1. CaO2 (I4/mmm), gap: own, wavelength: 589, thickness: 500: r2SCAN with independent particles and r2SCANh's gap, where absorption reaches 1 per μm absorption onset (α = 1 μm⁻¹) 4.90 eV
2. Li₂BaNb₄O₈ (P2₁/m, #11): r2SCAN+rVV10 with independent particles and HSE06's gap, where absorption reaches 1 per μm (remark: by direct transitions alone, 0.17 eV above the indirect gap) absorption onset (α = 1 μm⁻¹) 1.76 eV